Simulation summary

MACE-MPA-0 (machine-learned potential) run on wolframite-type gallium tantalate (remark: without LO-TO splitting) finished: top zone-centre optical mode = 796 cm^-1
PET-OMat-S (machine-learned potential) run on As₃B₂In₅P₄ (R3m, #160) (remark: without LO-TO splitting) finished: top zone-centre optical mode = 602 cm^-1
PET-OMAD-S (machine-learned potential) run on BiNaO₇V₂ (C2, #5) finished: lowest zone-centre optic mode frequency (negative when imaginary) = 86.49 cm^-1
rev-vdW-DF2 run on MoSeTe (P6₃mc, #186) finished: E_form = -0.45 eV per atom
DFT-PBEsol run on AgCl₂In (R3̄m, #166) finished: volumetric mass density = 4.973 g/cm³, average nearest-neighbor distance ⟨dNN⟩ = 2.823 Å, length of lattice vector a = 4.031 Å, lattice parameter c = 20.90 Å, ⟨dNN⟩ (In site, 6-fold coordination) = 3.108 Å
rev-vdW-DF2 run on Al₃B₅N₈ (Pmm2, #25), pressurized to 1 GPa finished: distance from B to its farthest first-shell neighbor = 1.608 Å, volume change = -2.620 %
DFT-PBEsol run on Hf₂Si₄TiZr (Pmm2, #25) finished: volume = 16.6 Å3/atom
DFT-PBEsol run on tin disulfide (SnS₂), two-dimensional crystal, uniaxial Δa/a0 = +4%, with a the shortest lattice vector finished: lowest zone-centre optic mode frequency (negative when imaginary) = 183.7 cm^-1